hexagonal AgTi in P-6m2 by hybrid DFT (HSE06) -> calculated E_gap 0.00 eV
monoclinic K3AlGa2O6 in C2/m by MACE-MPA-0 (machine-learned potential) (remark: without LO-TO splitting) -> top zone-centre optical mode 546 cm^-1
rhombohedral SnHgSe2 in R3m by PET-MAD-S 1.6 (machine-learned potential) -> wavenumber of the lowest-lying optical phonon at the Brillouin zone centre (negative if imaginary) 36.80 cm^-1
rhombohedral Ga3AlPAs3 in R3m, under an applied pressure of 2 GPa by hybrid DFT (HSE06) (remark: without LO-TO splitting) -> top zone-centre optical mode 398 cm^-1
NiAgIn4 in P4/mmm by DFT-LDA -> electronic DOS in a window of about ±0.2 eV centered on the Fermi energy 0.383 states/eV per atom
LuAg2Al in Fm-3m by WC -> cell volume per atom 18.5 Å3/atom
HfVPd2Si4 in P4/mmm by hybrid DFT (HSE06) -> wavenumber of the lowest-lying optical phonon at the Brillouin zone centre (negative if imaginary) 52.94 cm^-1
rhombohedral Ge4SF6 in R3 by SevenNet-l3i5+D3(BJ) (machine-learned potential) -> formation energy from the elements -1.78 eV atom⁻¹
Pb2TeSe4S2 in C2 by DFT-LDA -> electronic DOS in a window of about ±0.2 eV centered on the Fermi energy 0.475 states/eV per atom, modulus of rigidity (Hill average) 18.69 GPa, VRH-averaged elastic modulus E 49.82 GPa, isotropic Poisson ratio (VRH) 0.333
hexagonal Mo3GaC2 in P6_3/mmc by vdW-DF-cx -> electronic DOS in a window of about ±0.4 eV centered on the Fermi energy 0.671 states/eV per atom
tetragonal YPt2Li in I4/mmm by DFT (r2SCAN) -> electronic DOS in a window of about ±0.2 eV centered on the Fermi energy 0.345 states/eV per atom, mean Fermi velocity ⟨v_F⟩ 7.252 10⁵ m/s, orientationally averaged unscreened plasma frequency 5.986 eV, free-carrier plasma energy in the ab plane 6.401 eV, c-axis Drude plasma frequency 5.056 eV, orientation-averaged ρλ product 12.76 10⁻¹⁶ Ω m²
ReB2 in R-3m, -1.6% biaxial strain in the (10-10) plane by DFT (r2SCAN) -> ε_zz (z normal to the (10-10) plane) 1.014 %